monoclinic Ga$_{2}$InP$_{2}$As (space group Cm)
functional: GGA-PBEsol
cell parameter a: 6.921 angstrom
lattice parameter b: 12.01 angstrom
lattice parameter c: 3.978 angstrom

LaYAl2O6 (space group R32), Mg substituting for Al, 1 in 8
functional: GGA-PBEsol
cell parameter a: 5.339 angstrom
lattice parameter c: 12.92 angstrom
average distance from the dopant site to its 6 nearest neighbors: 2.009 angstrom
change in average atomic volume: 1.638 %

rhombohedral Sc$_{4}$AlN$_{5}$ (space group R-3m)
functional: GGA-PBE
cell parameter a: 3.142 angstrom
lattice parameter c: 38.32 angstrom

monoclinic Y$_{4}$AsO$_{4}$Cl (space group P2/m)
functional: r²SCAN
cell parameter a: 6.607 angstrom
lattice parameter b: 3.839 angstrom
lattice parameter c: 6.783 angstrom
angle β between the conventional lattice vectors a and c: 90.81 °

orthorhombic Sn$_{3}$GeO$_{8}$ (space group Pmmm)
functional: GGA-PBEsol
cell parameter a: 3.133 angstrom
lattice parameter b: 6.599 angstrom
lattice parameter c: 6.662 angstrom

orthorhombic Sc$_{3}$AlN$_{4}$ (space group Cmmm)
functional: r²SCAN
cell parameter a: 6.217 angstrom
lattice parameter b: 8.850 angstrom
lattice parameter c: 3.117 angstrom

Ba3HfTi2O9 (space group Cmm2)
functional: GGA-PBEsol
cell parameter a: 5.683 angstrom
lattice parameter b: 17.05 angstrom
lattice parameter c: 4.133 angstrom

tetragonal Li$_{2}$Fe$_{2}$PAs (space group P4mm), Se substituting for P, sublattice concentration 1/4
functional: GGA-PBE
cell parameter a: 3.760 angstrom
lattice parameter c: 5.990 angstrom
average distance from the dopant site to its 4 nearest neighbors: 2.319 angstrom
change in average atomic volume: 1.139 %

Ag2CuAl3 (space group P3m1), Ga substituting for Al (next to 3 Ag and 9 Al), 1 in 12
functional: GGA-PBE
cell parameter a: 2.913 angstrom
lattice parameter c: 13.09 angstrom
average distance from the dopant site to its 12 nearest neighbors: 2.863 angstrom
change in average atomic volume: 0.240 %

orthorhombic Al$_{2}$SiO$_{5}$ (space group Cmcm)
functional: GGA-PBEsol
cell parameter a: 3.550 angstrom
lattice parameter b: 9.214 angstrom
lattice parameter c: 9.099 angstrom
crystallographic density D$_{x}$: 3.616 g/cc
average nearest-neighbor distance ⟨d$_{NN}$⟩: 1.783 angstrom
average nearest-neighbor distance around Si (CN = 6): 1.806 angstrom
experiment: Al2SiO5 (andalusite, Pnnm): density = 3.2 g/cm³

hexagonal Ge$_{3}$Si$_{3}$N$_{8}$ (space group P-6), In substituting for Ge, sublattice concentration 1/6
functional: GGA-PBEsol
cell parameter a: 7.957 angstrom
lattice parameter c: 3.023 angstrom
average distance from the dopant site to its 4 nearest neighbors: 2.033 angstrom
change in average atomic volume: 3.394 %

ZrNi, (010) film, about 15 Å thick
functional: GGA-PBEsol
cell parameter a: 3.259 angstrom
lattice parameter b: 4.020 angstrom
average nearest-neighbor distance ⟨d$_{NN}$⟩: 2.607 angstrom
z$_{max}$ − z$_{min}$ of the atomic positions: 12.48 angstrom